Computed values

We ran r2SCAN+rVV10 on a surface Ta atom (bonded to 5 N, and to Cl of the adsorbate; 0.5 Å below the adsorbate-free surface's top heavy atom) beside reacted SiH3Cl (split into SiH2 (on N and Ta), H (on Ta) and Cl (on Ta)) on bare cubic TaN(100), distorted (coverage 0.65 per nm²) (remark: the thin slab distorts; the surface is metastable, as it has a lower form; other products may be lower) and found that its d_min(Ta–N) is 2.22 Å, its largest bond length d(Ta–N) is 2.33 Å and its bond length between surface Ta and adsorbate Cl is 2.42 Å. When a Ta atom (bonded to 5 N, and to 3 W of the surface) of intact adsorbed Ta(NMe2)5 on W(110) (clean surface) (at a coverage of 0.88/nm²) is calculated with r2SCAN+rVV10 (remark: partly dissociated, with a bond stretched by over 18%; at best metastable, as a reacted form is lower), the d_min(Ta–N) is 2.05 Å, the largest bond length d(Ta–N) is 2.54 Å, the shortest Ta–W bond length to the surface is 2.93 Å, the length of the longest bond from tantalum to surface tungsten is 3.51 Å and the height z (z = 0 at the top heavy atom of the adsorbate-free surface) is 2.6 Å. When a Ta atom (in a molecule with no bond to the surface; bonded to 4 N) of intact adsorbed Ta(NtBu)(NEt2)3 on β-Si₃N₄ (0001) with surface densities of 6.0 nm⁻² for NH₂ and 6.0 nm⁻² for NH (at a coverage of 0.67/nm²) is calculated with r2SCAN+rVV10, the d_min(Ta–N) is 1.79 Å, the largest bond length d(Ta–N) is 2.02 Å and the height z (z = 0 at the top heavy atom of the adsorbate-free surface) is 4.2 Å.